{"formula": "gaseous Pb(OtBu)4", "xc": "PBE0-D3(BJ)", "r(Pb-O) between the central atom and the ligand [angstrom]": 2.064, "intrinsic atomic orbital charge on the central Pb [e]": 1.56, "Bader charge of the central Pb atom [e]": 2.03}
{"formula": "gaseous Pb(OH)3⁺", "case": "singlet, cation of: trihydroxolead", "xc": "ωB97X-D3(BJ)", "r(Pb-O) (center to ligand) [angstrom]": 1.983, "O–Pb–O interatomic angle [deg]": 120}
{"formula": "gaseous PbOF", "case": "name: fluorooxolead", "xc": "ωB97X-D3(BJ)", "Pb-O internuclear distance [angstrom]": 2.103, "Pb-F internuclear distance [angstrom]": 2.040, "θ_F-Pb-O [deg]": 94}
{"formula": "gaseous PbO⁺", "case": "doublet, cation of: lead monoxide", "xc": "ωB97X-D3(BJ)", "Pb-O internuclear distance [angstrom]": 2.062}
{"formula": "gaseous Pb(OMe)4", "xc": "PBE0-D3(BJ)", "r(Pb-O) between the central atom and the ligand [angstrom]": 2.058, "intrinsic atomic orbital charge on the central Pb [e]": 1.66, "Bader charge of the central Pb atom [e]": 2.05}
{"formula": "gaseous Pb(OH)⁺", "case": "singlet, cation of: hydroxolead", "xc": "ωB97X-D3(BJ)", "Pb-O internuclear distance [angstrom]": 1.973}
{"formula": "gaseous PbOCl⁺", "case": "singlet, rearranged, cation of: chlorooxolead", "xc": "ωB97X-D3(BJ)", "Pb-O internuclear distance [angstrom]": 2.095, "Pb-Cl internuclear distance [angstrom]": 2.648, "θ_Cl-Pb-O [deg]": 40}